First-principles data

Calculations on inward hopping of C at the Si termination of ZrSi2(021) (lattice parameters c < a < b, C coverage 1.6 nm⁻², from the lowest-energy surface site to the lowest-energy site no deeper than 2.58 Å) with r²SCAN+rVV10 + harmonic transition-state theory on rescaled rev-vdW-DF2 geometries and vibrations (remark: not checked against measurements) yield a log10 of the rate constant in s⁻¹ (200 °C) of -7.0, a log10 of the rate constant in s⁻¹ (300 °C) of -3.5 and a log10 of the rate constant in s⁻¹ (400 °C) of -1.0. With transition-state theory on r²SCAN+rVV10, we obtain for the reaction Si-N + HCl → Si-Cl + H-N of one molecule with one Si-N bond in Si-rich a-SiN:H with 13 at.% H (Si52N56H16 model) (one bond picked for low E_TS, r = 1.76 Å, attacked Si coordination: 3 N + 1 Si, leaving N coordination: 3 Si at 106°/117° to the bond) (remark: not checked against measurements; the glass is a bond-switching model; may be several orders of magnitude too high; the highest of 2 saddles; the attacked bond doesn't fully break; no tunnelling or back reaction) a log10 of the rate constant in s⁻¹ (once the molecule is beside the bond, 25 °C) of 8.9 and a log10 of the rate per bond in s⁻¹ (in equilibrium with the gas at 1 bar, 25 °C) of 8.3. Calculations on O diffusion away from the bulk at the Si-terminated NbSi2(10-12) surface (oxygen at 1.0 atoms/nm², resurfacing from the most favorable site at most 2.15 Å deep to the most favorable surface site) with RPBE + harmonic transition-state theory on rescaled rev-vdW-DF2 geometries and vibrations (remark: not checked against measurements; the saddle leads to a state with a displaced host atom) yield a log10 of the rate constant in s⁻¹ (200 °C) of 12.3, a log10 of the rate constant in s⁻¹ (300 °C) of 12.3 and a log10 of the rate constant in s⁻¹ (400 °C) of 12.4. Calculations on near-surface diffusion of B deeper into Al/Ru-terminated RuAl(110) (1.3 B atoms/nm², from the lowest-energy site within 2.15 Å below the surface to the lowest-energy site at a depth of 2.15–4.3 Å) with rev-vdW-DF2 + harmonic transition-state theory (remark: not checked against measurements) yield a log10 of the rate constant in s⁻¹ (200 °C) of -2.6, a log10 of the rate constant in s⁻¹ (300 °C) of 0.1 and a log10 of the rate constant in s⁻¹ (400 °C) of 2.1. Calculations on the reaction Si-Si + H2S → Si-SH + H-Si of one molecule with one Si-Si bond in amorphous hydrogenated silicon carbide (a-SiC:H) containing 42 at.% hydrogen (Si40C44H60 model) (single representative site, bond length 2.31 Å, nearest neighbors 1 H, 2 C and 1 Si for the attacked Si and 2 C and 2 Si for the leaving Si, whose other bonds lie at 103°, 113° and 114° to the breaking bond) with transition-state theory on r²SCAN+rVV10 (remark: not checked against measurements; the glass is a bond-switching model; other bonds change too; may be several orders of magnitude too high; no tunnelling or back reaction) yield a log10 of the rate constant in s⁻¹ (once the molecule is beside the bond, 25 °C) of -22.9 and a log10 of the rate per bond in s⁻¹ (in equilibrium with the gas at 1 bar, 25 °C) of -37.1. Calculations on the reaction Si-O + H2 → Si-H + H-O of one molecule with one Si-O bond in amorphous Hf2Si2O5N2 (at one 1.63 Å bond picked for a low product, with the attacked Si bonded to 1 O and 3 N, and the leaving O to 1 Si and 2 Hf at angles of 123° and 126° to the bond) with transition-state theory on r²SCAN+rVV10 (remark: not checked against measurements; a learned potential made the glass; the search is unsure in glasses with a metal; the highest of 2 saddles; a higher saddle may lie on the way; no tunnelling or back reaction) yield a log10 of the rate constant in s⁻¹ (once the molecule is beside the bond, 400 °C) of -16.7, a log10 of the rate per bond in s⁻¹ (in equilibrium with the gas at 1 bar, 400 °C) of -21.1, a log10 of the rate constant in s⁻¹ (once the molecule is beside the bond, 900 °C) of -4.7 and a log10 of the rate per bond in s⁻¹ (in equilibrium with the gas at 1 bar, 900 °C) of -9.4. Calculations on inward diffusion of H at the TiN(100) surface (hydrogen coverage 1.4 nm⁻², from the most favorable site at most 2.15 Å beneath the surface to the most favorable one 2.15–4.3 Å beneath it, neglecting quantum tunneling) with rev-vdW-DF2 + harmonic transition-state theory (remark: not checked against measurements) yield a log10 of the rate constant in s⁻¹ (200 °C) of 2.4, a log10 of the rate constant in s⁻¹ (300 °C) of 4.3 and a log10 of the rate constant in s⁻¹ (400 °C) of 5.7. Calculations on inward diffusion of N at the Mo/Si-terminated tetragonal MoSi2(110) surface (the most weakly bound atom of an adsorbed layer of 9.3 N atoms/nm² (5 per cell), with the others left on the surface, from its most stable site on the surface to that up to 2.15 Å deep) with r²SCAN+rVV10 + harmonic transition-state theory on rescaled rev-vdW-DF2 geometries and vibrations (remark: not checked against measurements; the layer reconstructs the surface, and other reconstructions may be lower; metastable, as a structure with another adatom moved lies lower; a whole plane shifted sideways, so it may depend on the slab's size) yield a log10 of the rate constant in s⁻¹ (200 °C) of -0.1, a log10 of the rate constant in s⁻¹ (300 °C) of 2.2 and a log10 of the rate constant in s⁻¹ (400 °C) of 3.8. Calculations on the reaction La-O + H2 → La-H + H-O of one molecule with one La-O bond in glassy LaAlO3 (single typical site, bond length 2.68 Å, first shell of target La: 6 O, of leaving O: 1 Al and 3 La, angles to the bond at O: 92°, 100°, 141°) with transition-state theory on r²SCAN+rVV10 (remark: not checked against measurements; a learned potential made the glass; other bonds change too; the search is unsure in glasses with a metal; the attacked bond doesn't fully break; no tunnelling or back reaction) yield a log10 of the rate constant in s⁻¹ (once the molecule is beside the bond, 400 °C) of 4.5, a log10 of the rate per bond in s⁻¹ (in equilibrium with the gas at 1 bar, 400 °C) of -9.3, a log10 of the rate constant in s⁻¹ (once the molecule is beside the bond, 900 °C) of 7.9 and a log10 of the rate per bond in s⁻¹ (in equilibrium with the gas at 1 bar, 900 °C) of -2.6. With rev-vdW-DF2 + harmonic transition-state theory, we obtain for inward diffusion of F at the Si-terminated IrSi(011) surface (axes b < a < c, the most weakly bound atom of an adsorbed layer of 5.1 F atoms/nm² (4 per cell), with the others left on the surface, from its most stable site up to 2.15 Å deep to that 2.15 to 4.3 Å deep) (remark: not checked against measurements; a host atom moved far off its site; a whole plane shifted sideways, so it may depend on the slab's size) a log10 of the rate constant in s⁻¹ (200 °C) of -4.6, a log10 of the rate constant in s⁻¹ (300 °C) of -1.7 and a log10 of the rate constant in s⁻¹ (400 °C) of 0.4. With transition-state theory on r²SCAN+rVV10, we obtain for the reaction Al-O + H2 → Al-H + H-O of one molecule with one Al-O bond in glassy Al3O3N (O bound to 3 Al is displaced from Al with 2 O and 2 N ligands, at a single representative 1.76 Å bond forming Al–O–Al angles of 93° and 137°) (remark: not checked against measurements; a learned potential made the glass; other bonds change too; may be several orders of magnitude too high; the search is unsure in glasses with a metal; the attacked bond doesn't fully break; no tunnelling or back reaction) a log10 of the rate constant in s⁻¹ (once the molecule is beside the bond, 25 °C) of -15.7 and a log10 of the rate per bond in s⁻¹ (in equilibrium with the gas at 1 bar, 25 °C) of -34.2. Calculations on inward diffusion of C at the Mo(111) surface (1.9 C atoms/nm², from its most stable site up to 2.15 Å deep to that 2.15 to 4.3 Å deep) with rev-vdW-DF2 + harmonic transition-state theory (remark: this method missed its lab check) yield a log10 of the rate constant in s⁻¹ (200 °C) of -5.5, a log10 of the rate constant in s⁻¹ (300 °C) of -2.2 and a log10 of the rate constant in s⁻¹ (400 °C) of 0.0. Calculations on the reaction Sn-O + NH3 → Sn-NH2 + H-O of one molecule with one Sn-O bond in glassy SnO2 (breaking one 2.05 Å bond, chosen for its low saddle-point energy, between an attacked Sn with 5 O ligands and a leaving O linking 3 Sn at 106° and 126° to the bond) with transition-state theory on r²SCAN+rVV10 (remark: not checked against measurements; a learned potential made the glass; other bonds change too; may be several orders of magnitude too high; the search is unsure in glasses with a metal; includes the molecule's move from another atom, where it may react more easily; the attacked bond doesn't fully break; no tunnelling or back reaction) yield a log10 of the rate constant in s⁻¹ (once the molecule is beside the bond, 25 °C) of 7.1. Calculations on outward diffusion of B at the Nb(110) surface (1.6 B atoms/nm², from its most stable site 2.15 to 4.3 Å deep to that up to 2.15 Å deep) with r²SCAN+rVV10 + harmonic transition-state theory on rescaled rev-vdW-DF2 geometries and vibrations (remark: not checked against measurements) yield a log10 of the rate constant in s⁻¹ (200 °C) of 0.6, a log10 of the rate constant in s⁻¹ (300 °C) of 2.8 and a log10 of the rate constant in s⁻¹ (400 °C) of 4.3.